Calculated properties

Task: estimate the SOGGA result for double perovskite Ca₂CoO₆W (ferromagnetically ordered).
Answer: largest atomic spin magnetic moment 2.563 μB